DFT results

TaNbCo in No. 125 was studied in HSE06, where its theoretical band gap equals 0.00 eV.